tetragonal Sc₆RuAl in No. 139 was studied in DFT-r2SCAN, where its ⟨q_Bader⟩(Sc) equals 0.75 e, its ⟨q_Bader⟩(Ru) equals -2.67 e and its ⟨q_Bader⟩(Al) equals -1.63 e.
cubic MnCu₄Sn in No. 216 was studied in DFT-r2SCAN, where its ⟨q_Bader⟩(Mn) equals 0.80 e, its ⟨q_Bader⟩(Cu) equals -0.22 e and its ⟨q_Bader⟩(Sn) equals 0.09 e.
tetragonal ZrPdCuSi₂ in No. 119 was studied in DFT-r2SCAN, where its ⟨q_Bader⟩(Zr) equals 1.62 e, its ⟨q_Bader⟩(Pd) equals -0.99 e, its ⟨q_Bader⟩(Cu) equals -0.11 e and its ⟨q_Bader⟩(Si) equals -0.26 e.
tetragonal SrPtZn₆ in No. 123 was studied in DFT-r2SCAN, where its ⟨q_Bader⟩(Sr) equals 1.37 e, its ⟨q_Bader⟩(Pt) equals -1.15 e and its ⟨q_Bader⟩(Zn) equals -0.04 e.
Within DFT-r2SCAN, orthorhombic Ca₄PdSn₈ in No. 25 is found to have a ⟨q_Bader⟩(Ca) of 1.36 e, a ⟨q_Bader⟩(Pd) of -1.01 e and a ⟨q_Bader⟩(Sn) of -0.55 e.
tetragonal Ca₂Ag₃InAl₄ in No. 115 was studied in DFT-r2SCAN, where its ⟨q_Bader⟩(Ca) equals 1.41 e, its ⟨q_Bader⟩(Ag) equals -1.79 e, its ⟨q_Bader⟩(In) equals -0.77 e and its ⟨q_Bader⟩(Al) equals 0.83 e.
Within r2SCAN+U, orthorhombic Mg₃FeO₄ in No. 69 is found to have a ⟨q_Bader⟩(Mg) of 1.75 e, a ⟨q_Bader⟩(Fe) of 1.39 e and a ⟨q_Bader⟩(O) of -1.66 e.
Within DFT-r2SCAN, orthorhombic Y₂RhB₁₀ in No. 55 is found to have a ⟨q_Bader⟩(Y) of 1.95 e, a ⟨q_Bader⟩(Rh) of -0.47 e and a ⟨q_Bader⟩(B) of -0.34 e.
Within DFT-r2SCAN, hexagonal Y₃Rh₉Sn₃P₂ in No. 189 is found to have a ⟨q_Bader⟩(Y) of 1.75 e, a ⟨q_Bader⟩(Rh) of -0.67 e, a ⟨q_Bader⟩(Sn) of 0.48 e and a ⟨q_Bader⟩(P) of -0.34 e.
Within r2SCAN+rVV10, hexagonal Ca₅As₃ in No. 193 is found to have a ⟨q_Bader⟩(Ca) of 1.34 e and a ⟨q_Bader⟩(As) of -2.12 e.
La4Zn3O9 in Pnma was studied in DFT-r2SCAN, where its ⟨q_Bader⟩(La) equals 2.12 e, its ⟨q_Bader⟩(Zn) equals 1.29 e and its ⟨q_Bader⟩(O) equals -1.37 e.
Within r2SCAN+U+rVV10, RbCrSn2Cl8 in P-1 is found to have a ⟨q_Bader⟩(Rb) of 0.89 e, a ⟨q_Bader⟩(Cr) of 1.66 e, a ⟨q_Bader⟩(Sn) of 1.34 e and a ⟨q_Bader⟩(Cl) of -0.65 e.